Calculated properties

According to LAK on r2SCAN geometries, an O atom (bonded to 1 In, 1 Ga and 1 Zn; 2.83 Å from the defect) at an O vacancy holding two H (charge +2; as one H on metal and a hydroxyl; the missing O was bonded to 3 In and 1 Zn; nearest metals In at 2.1 Å, In at 2.3 Å, Zn at 2.3 Å, In at 2.6 Å and Ga at 3.3 Å) in amorphous In-Ga-Zn-O (In:Ga:Zn = 4:1:1) (remark: such values missed their lab check; a learned potential made the glass) has a quadrupole coupling C_Q of ¹⁷O of 4.51 MHz. At the ωB97M-V/SMD//B3LYP-D4 level, the fourth intermediate in the aqueous cleavage of the Si-N bond of Si(OSiH3)(NH2)2-NHSiH3 (a cluster model of silicon oxynitride) by two HF (3 further explicit waters, etchant at 1 mol/L, its parts already together, associative path; at this point: adduct) shows a Si-N Wiberg bond order (bond to the leaving group) of 0.66, an intrinsic atomic orbital charge on the central Si of 1.79 e, an intrinsic atomic orbital charge on the leaving N of -1.20 e and a Si-F Wiberg bond order (new bond) of 0.46. According to DFT (r2SCAN), an O vacancy near the SiO$_2$/Si$_{0.5}$Ge$_{0.5}$(001) interface, Si$_{0.5}$Ge$_{0.5}$ coherently strained to Si (0.9 Å into the Si0.5Ge0.5 from interface 1, total charge 0, reaction: Si-Si + H2O → Si-OH + H-Si) (remark: one path at one site in one model; the bonds that change differ from those named; the reactants have a lower arrangement; only H's modes are counted, with one too many at the saddle; not checked against measurements) has a zero-point correction to the forward barrier (with hydrogen) of -0.055 eV, a zero-point correction to the forward barrier (with deuterium) of -0.039 eV, a zero-point correction to the reverse barrier (with hydrogen) of 0.051 eV, a zero-point correction to the reverse barrier (with deuterium) of 0.036 eV, a zero-point correction to the reaction energy (with hydrogen) of -0.105 eV and a zero-point correction to the reaction energy (with deuterium) of -0.075 eV. At the hybrid DFT (HSE06) level, the Ni$_{\mathrm{B}}$ defect in cubic BN (charge 0, spin 3/2, about Td symmetry) shows a net spin on all the B atoms of 0.05 electrons, a net spin on all the N atoms of 1.12 electrons and a net spin on all the Ni atoms of 1.83 electrons. At the DFT (PBEsol) level, the band of the symmetric Si-O stretch of O bonded to C and Si (mixed with the motion of the slab's own bonds; the lower in wavenumber of 2 such; one mode per cell) at the reacting site after the step N-H* + Si(nPr)(OMe)3 → N-Si(nPr)(OMe)2* + MeOH on (0001) face of beta-Si$_3$N$_4$ carrying 6.0 NH$_2$ sites and 6.0 NH sites per nm² (1.5 nm² cell) (remark: the product may have lower forms) shows a mean length of the stretching bonds of 1.665 Å. At the DFT (r2SCAN) level, an In atom (bonded to 5 O at 2.01 to 2.45 Å) in amorphous In-Ga oxide (In:Ga = 1:1) (defect-free, quenched sample 7) (remark: such values missed their lab check, which had only other elements; a learned potential made the glass) shows a quadrupole coupling C_Q of ¹¹⁵In of -278 MHz and a field-gradient asymmetry η of 0.16. According to r2SCAN+rVV10, the reaction Si-O + HCl → Si-Cl + H-O of one molecule with one Si-O bond in amorphous Si$_{28}$B$_6$P$_4$O$_{75}$ (BPSG, 3 B : 2 P : 14 Si) (at one 1.6 Å bond picked for a low product, with the attacked Si bonded to 4 O, and the leaving O to 1 B and 1 Si at an angle of 140° to the bond, with the molecule beside it, before it reacts) (remark: the glass is a bond-switching model) has a distance from the attacked Si to the leaving O of 1.60 Å, a distance from the attacked Si to the molecule's Cl of 4.11 Å, a distance from the molecule's Cl to the transferred H of 1.31 Å and a distance from the leaving O to the transferred H of 3.38 Å. According to DFT (r2SCAN), C diffusion along the Σ7 (111) twist grain boundary in fcc Cu (remark: this method missed its lab check) has an activation energy including any defect formation (along [3-2-1]) of 0.78 eV, an activation energy including any defect formation (along [14-5]) of 0.78 eV, an activation energy in the easiest direction minus the bulk's of -0.38 eV and an activation energy in the easiest direction minus the bulk's, plus the segregation energy of -0.96 eV. According to ωB97M-V/SMD//B3LYP-D4, the first transition state in the aqueous oxidation of the Si-H bond of Si(SiH3)2F-H (a cluster model of silicon) by H2O2 with HCl (3 further explicit waters, etchant at 1 mol/L, its parts already together, multistep oxidation; at this point: Si-O forms and H transfer) has a Si-H Wiberg bond order (bond to the leaving group) of 0.90, an intrinsic atomic orbital charge on the central Si of 0.74 e, an intrinsic atomic orbital charge on the leaving H of -0.16 e and a Si-O Wiberg bond order (forming bond) of 0.32. At the hybrid DFT (HSE06) level, the Rh$_{\mathrm{i}}$ defect in monoclinic HfO$_2$ (charge +2, spin 1/2, about Ci symmetry, nucleus: O with 4 Hf at 2.18 to 2.28 Å, 2.61 Å from the atom with the most spin, mean of 2 alike) shows a principal ¹⁷O hyperfine value (smallest in size) of -29.0 MHz, a principal ¹⁷O hyperfine value (middle in size) of -29.1 MHz, a principal ¹⁷O hyperfine value (largest in size) of -64.1 MHz and a core-polarization part of the isotropic ¹⁷O hyperfine coupling of 9.30 MHz. At the PBEsol on r2SCAN+rVV10 geometries level, Sc-doped SrZrO$_3$ perovskite with 1 Sc on Zr sites and 1 interstitial hydrogen per 8 f.u. (lowest arrangement found, stress-free, space group P1, pseudocubic axes a ≤ b ≤ c) (remark: not checked against measurements) shows a mean Born effective charge of Sc along a of 4.48 e, a mean Born effective charge of Sc along b of 4.58 e, a mean Born effective charge of Sc along c of 3.87 e, a mean Born effective charge of O along a of -2.76 e, a mean Born effective charge of O along b of -2.75 e and a mean Born effective charge of O along c of -2.70 e. At the binary-encounter-Bethe (BEB) theory on G0W0 levels//ωB97X-D3(BJ) level, gaseous Sn(allyl)Cl3 (name: (allyl)trichlorotin) (remark: not checked against measurements) shows a total electron-impact ionization cross section at 10 eV of 0.00757 Å², a total electron-impact ionization cross section at 12 eV of 0.345 Å², a total electron-impact ionization cross section at 15 eV of 2.97 Å², a total electron-impact ionization cross section at 20 eV of 8.13 Å², a total electron-impact ionization cross section at 30 eV of 15.2 Å² and a total electron-impact ionization cross section at 50 eV of 20.6 Å².